DFT results

Calculations on CH2C(O)CHCO(ads) on Rh(100) with optB88-vdW//rev-vdW-DF2 (remark: the same calculation in rev-vdW-DF2 missed its lab check) yield a formation energy taking CH4(g), H2O(g) and H2(g) as reference states of 3.44 eV.
With RPBE//rev-vdW-DF2, we obtain for adsorbed CH2N on the Al-terminated ZrAl3(110) slab in the D0₂₃ structure (remark: the same calculation in rev-vdW-DF2 missed its lab check) a formation energy taking CH4(g), NH3(g) and H2(g) as reference states of 1.20 eV.
Calculations on interstitial O near the interfaces of Hf0.5Zr0.5O2 over SiO2 on Si(001) (0.1 Å into the Si from interface 4, the lower (001) face of Si against SiO2, bonded to 2 Si at charge 0, bonded to 2 Si at charge -2, Fermi level at the VBM of Si, against O2 molecules) with HISS (remark: one site in one model; the defect moves or rebonds away from this site; not checked against measurements) yield a defect formation energy in charge state 0 of -4.51 eV.
Calculations on interstitial C near the interface between nitrided SiO2 and the polar faces of 4H-SiC (2.2 Å into the amorphous SiO2 from interface 2, the C face, (000-1), of 4H-SiC against nitrided SiO2, bonded to 1 O + 1 Si at charge +2, bonded to 1 O + 2 Si at charge -2, Fermi level at the VBM of 4H-SiC, against graphite) with DFT-r2SCAN (remark: one site in one model; includes a wider rearrangement of the stack; not checked against measurements) yield a defect formation energy in charge state +1 of 4.08 eV and a defect formation energy in charge state 0 of 4.23 eV.
With rev-vdW-DF2, we obtain for SiH2Br* on Si-terminated HfSi(210) (cell axes b < c < a) (remark: this method missed its lab check) a formation energy taking SiH4(g), HBr(g) and H2(g) as reference states of -2.23 eV.
With r2SCAN+rVV10//rev-vdW-DF2, we obtain for OH adsorbed on the Si-terminated Mo3Si(110) surface precovered with 17.7 Si atoms/nm² (1.35 nm² cell) (remark: the same calculation in rev-vdW-DF2 missed its lab check on clean surfaces; the search may have missed a lower arrangement of the layer) a formation energy relative to H2O(g) and H2(g) of -1.29 eV and a weakening of adsorption relative to the clean surface (positive if weaker) of -0.46 eV.
Calculations on Al(N(CH3)2)(acac) adsorbed on Al/Ru-terminated RuAl(110) (acac: acetylacetonate) with rev-vdW-DF2 (remark: this method missed its lab check) yield an E_form (ref. Al(s), CH4(g), H2O(g), NH3(g), H2(g)) of 2.73 eV.
Calculations on NiCp adsorbed on Al-terminated Ni2Al3(10-11) with rev-vdW-DF2 (remark: this method missed its lab check) yield a formation energy with Ni(s), CH4(g) and H2(g) as reference states of 3.54 eV.